Simulation summary

Task: estimate the ωB97M-V//ωB97X-D3(BJ) result for F⁻ formation from gaseous CF2ICF2I by electron-induced ion-pair dissociation, leaving CF2ICFI⁺ (parent molecule: tetrafluoro-1,2-diiodoethane) (remark: not checked against measurements).
Answer: thermochemical threshold energy at 0 K 9.61 eV

Task: estimate the transition-state theory on r2SCAN-D4//PBE0-D3(BJ) result for the gas-phase reaction Nb(NtBu)(NEt2)3 + H2 → Nb(NtBu)H(NEt2)2 + HNEt2 (remark: not checked against measurements).
Answer: log10 of the rate per molecule in s⁻¹ under 100 Pa of the co-reactant (200 °C) -8.1, log10 of the rate per molecule in s⁻¹ under 100 Pa of the co-reactant (300 °C) -6.1 and log10 of the rate per molecule in s⁻¹ under 100 Pa of the co-reactant (400 °C) -4.7

Task: estimate the LAK result for LaCuSi (P63/mmc) (structure optimized with r2SCAN).
Answer: mean Fermi velocity 4.50 ×10⁵ m/s

Q: What does PBEsol ΔSCF on HSE06 geometries give for an N atom (bonded to 4 Ga at 1.95 to 1.96 Å; 6.1 Å into the GaN from the interface at the N face (000-1) of GaN) in a stack of Al2SiO5/GaN(0001) (remark: atoms' shifts narrowly missed their lab check; one small model of the interface)?
A: The core-level N 1s binding-energy shift (relative to the mean line inside the GaN) is 0.00 eV, the initial-state part of the N 1s shift (relative to the mean line inside the GaN) is 0.00 eV and the final-state (screening) part of the N 1s shift (relative to the mean line inside the GaN) is 0.00 eV.

Task: estimate the RPBE result for a 4-atom W cluster on Mo(110) (unreacted with the surface) (remark: the same calculation in r2SCAN+rVV10 missed its lab check).
Answer: energy of the heaped or upright form less the flat-lying form 2.02 eV

Q: What does GGA-PBEsol give for the band of the symmetric C-H stretch of CH3 bonded to Si (one mode per cell) at the reacting site after the step SiH3CH3(g) → SiH2CH3* + H* (at neighbouring atoms of two dimers in one row (bare Ge and bare Ge)) on adsorbate-free Si(001)-(2x1) (slab model with a cell area of 2.4 nm²) (remark: not checked against measurements; the product may have lower forms; rough, from few k-points)?
A: The infrared intensity (per cell, summed over both in-plane directions) is 0.1 km/mol.

Q: What does B2GP-PLYP-D3(BJ)//ωB97X-D3(BJ) give for the gas-phase dissociation GeMe3(SiH3) → GeMe2(SiH3) + CH3 (remark: not checked against measurements)?
A: The bond dissociation energy at 0 K is 3.25 eV.

Task: estimate the r2SCAN+rVV10 result for a surface Hf atom (bonded to 6 O, and to Cl of the adsorbate; 0.9 Å below the adsorbate-free surface's top heavy atom) beside the adsorbed product of the step SiMe3Cl → SiMe3* + Cl* on bare monoclinic HfO2(-111) (coverage 0.76 per nm²) (remark: the product may have lower forms).
Answer: shortest bond length Hf-O 2.09 Å, longest bond length Hf-O 2.34 Å and bond length Hf-Cl (to the adsorbate) 2.44 Å

Q: What does optB88-vdW//r2SCAN+rVV10 give for the reaction N-H* + RuCp2 → N-Ru(C5H5)* + CpH (RuCp2 = bis(cyclopentadienyl)ruthenium) on AlN(0001) with 75% of the surface Al atoms bearing NH2 and 25% bearing NH3 (1.00 nm² periodic slab model) (remark: not checked against measurements; the polar slab has an unscreened field)?
A: The reaction energy (from the separated reactants to the separated products) is 1.00 eV.

Task: estimate the HSE06 on r2SCAN geometries result for an O atom (neighbours Ga at 1.81 Å (which has 4 O), In at 2.04 Å (5 O), In at 2.22 Å (6 O); 2.91 Å from the defect) at an O vacancy holding one H (charge -1; as H on metal; the missing O was bonded to 1 In and 2 Ga; nearest metals Ga at 1.8 Å, In at 2.0 Å, Ga at 2.7 Å, Ga at 3.0 Å and Ga at 3.5 Å) in a-InGaO (In:Ga = 3:1) (remark: such values missed their lab check; a learned potential made the glass; it may ionize in a larger cell; metals trap two of the electrons, and in HSE06 such forms are almost never as stable as charge +1).
Answer: quadrupole coupling C_Q of ¹⁷O 5.49 MHz and field-gradient asymmetry η 0.10

Q: What does r2SCAN-D4//ωB97X-D3(BJ) give for gaseous As(iPr)Cl2 (name: dichloro(isopropyl)arsine) (remark: this method's mean absolute error is over its lab check's limit)?
A: The vertical ionization energy is 9.18 eV.

Task: estimate the HSE06 result for a manganese dopant on a titanium site (Mn_Ti) in anatase TiO2 (I41/amd) (ground-state configuration in each charge state) (remark: the supercell may bias an open shell's anisotropy; not checked against measurements).
Answer: lowest principal value of the elastic dipole (positive if it expands the crystal) (charge -1, Fermi level at the valence band top) -0.7 eV, middle principal value of the elastic dipole (positive if it expands the crystal) (charge -1, Fermi level at the valence band top) 6.3 eV and highest principal value of the elastic dipole (positive if it expands the crystal) (charge -1, Fermi level at the valence band top) 6.3 eV

Task: estimate the r2SCAN+rVV10 result for a free-standing (011) film of 5 cation layers cut from polar orthorhombic (Pca21) ZrO2 (polar axis c, bare) (remark: not checked against measurements; it may have no barrier to the lower form; only metastable).
Answer: mean bond length in cation layer 1 (counted from the polarization's positive face) 2.085 Å, mean bond length in cation layer 2 (counted from the polarization's positive face) 2.155 Å, mean bond length in cation layer 3 (counted from the polarization's positive face) 2.126 Å, mean bond length in cation layer 4 (counted from the polarization's positive face) 2.141 Å and mean bond length in cation layer 5 (counted from the polarization's positive face) 2.096 Å

Task: estimate the HSE06 on r2SCAN geometries result for the P-4m2 phase of Si3Ge with arsenic substituted for 2.08% of its silicon atoms (7.5×10²⁰ dopants per cm³) (ordered alloy, periodic array of neutral dopants, site beside 2 Si and 2 Ge, at the undoped r2SCAN lattice, site symmetry mm2, no spin-orbit coupling) (remark: not checked against measurements; another form is close in energy, and other methods may prefer it).
Answer: energy of the conduction valley at 0.33 of the way from Γ to Z relative to the band edge (undoped host) 0.179 eV and change on doping in the energy of the conduction valley at 0.33 of the way from Γ to Z relative to the band edge -0.024 eV

Q: What does r2SCAN+rVV10 give for the reaction N-H* + SiMe3Cl → N-SiMe2Cl* + CH4 (first ligand exchange) on β-Si3N4(0001) with 6.0 NH2 and 6.0 NH per nm² (1.50 nm² cell)?
A: The H-C distance at the transition state (a bond that the reaction forms) is 1.50 Å, the Si-N distance at the transition state (a bond that the reaction forms) is 1.84 Å, the N-H distance at the transition state (a bond that the reaction breaks) is 1.23 Å, the Si-C distance at the transition state (a bond that the reaction breaks) is 2.32 Å and the lower bound on the transition state's imaginary frequency is 1279 cm-1.

Task: estimate the a collision-limit estimate on PBE0-D3(BJ) result for the gas-phase reaction ZnMeEt → ZnMe + Et (remark: not checked against measurements).
Answer: log10 of an upper bound on the high-pressure rate constant in s⁻¹ (200 °C) -11.0, log10 of an upper bound on the high-pressure rate constant in s⁻¹ (300 °C) -5.9 and log10 of an upper bound on the high-pressure rate constant in s⁻¹ (400 °C) -2.2

Q: What does rev-vdW-DF2 give for an antiparallel ZrSe2 bilayer undergoing an interlayer translation from the AbC AcB to the AbC BaC registry (out-of-plane pressure of 8 GPa, stacking labeled bottom to top, anions in uppercase) (remark: not checked against measurements)?
A: The lattice constant (fixed at the lone layer's) is 3.768 Å, the change in the electrostatic potential step (vacuum above minus below) is -163.6 mV, the switchable 2D polarization (half the magnitude of the change in the vertical dipole per area) is 0.724 pC/m, the 2D elastic constant C11 of one layer is 67.3 N/m and the 2D elastic constant C12 of one layer is 12.7 N/m.

Q: What does PBEsol + transition-state theory with r2SCAN vibrations give for TiSi (Pnma) (off-stoichiometric, +0.2 at.% Ti) (remark: the same calculation in r2SCAN missed its lab check on diffusion in compounds; leaves out a mechanism that could be faster; a lower path may exist)?
A: The Arrhenius activation energy at 300 °C of the net-transport (not tracer) diffusivity of Ti (along c) is 2.93 eV, the log10 of the net-transport (not tracer) diffusivity of Ti in cm²/s at 100 °C (along c) is -44.1, the log10 of the net-transport (not tracer) diffusivity of Ti in cm²/s at 300 °C (along c) is -30.2 and the log10 of the net-transport (not tracer) diffusivity of Ti in cm²/s at 400 °C (along c) is -26.4.

Task: estimate the ωB97M-V//ωB97X-D3(BJ) result for the Cl-loss channel forming GeCl2(OSiH3)⁻ in DEA to gaseous GeCl3(OSiH3) (remark: not checked against measurements).
Answer: thermochemical threshold energy at 0 K 0.08 eV

Task: estimate the r²SCAN result for a Ga atom (with a share of the trapped electrons; neighbours O at 1.90, 1.98, 2.01 and 2.11 Å; nearest metal Ga at 2.61 Å; 1.56 Å from the defect) at an O vacancy (charge 0; the missing O was bonded to 3 Ga; nearest metals Ga at 1.4 Å, Ga at 1.6 Å, Ga at 2.3 Å, Ga at 3.4 Å and Zn at 3.4 Å) in a-GaZnO (Ga:Zn = 2:1) (remark: such values missed their lab check; a learned potential made the glass).
Answer: quadrupole coupling C_Q of ⁷¹Ga -10.3 MHz and field-gradient asymmetry η 0.51

Task: estimate the GGA-PBEsol result for an interstitial magnesium atom (Mg_i) in cubic BN (minimum-energy geometry along the jump path) (remark: not checked against measurements).
Answer: relaxation volume (charge +2, Fermi level at the valence band top) 14.0 Å³ and relaxation volume (charge +2, Fermi level at the conduction band bottom) 14.9 Å³

Q: What does r2SCAN+rVV10 give for lone magnesium adatom on suspended monolayer 1H-WSe2 with one W and three of its coordinating Se atoms missing, cut from the upper surface (as adsorbed, bottom-side approach) (remark: this method missed its lab check)?
A: The height above the sheet's mid-plane is -1.17 Å.

Q: What does HSE06 give for Cu on C's site in C (Fd-3m) (charge 0, spin 3/2, about Td symmetry, nucleus: C with 4 C at 1.53 to 1.55 Å, 3.92 Å from the atom with the most spin, mean of 12 alike)?
A: The principal ¹³C hyperfine value (smallest in size) is 7.50 MHz, the principal ¹³C hyperfine value (middle in size) is 7.55 MHz, the principal ¹³C hyperfine value (largest in size) is 12.0 MHz and the core-polarization part of the isotropic ¹³C hyperfine coupling is -1.34 MHz.

Task: estimate the PBE0-D3(BJ)/SMD//B3LYP-D4 result for the aqueous cleavage of the Ge-N bond of Ge(OH)3-NH2 (a cluster model of the oxidised surface of a nitride of Ge) by HF2⁻ (3 further explicit waters, etchant at 1 mol/L, associative path) (remark: this method missed its lab check; the change with temperature is unreliable).
Answer: log10 of the Eyring rate per bond in s⁻¹ (80 °C, 1 mol/L of etchant) 7.3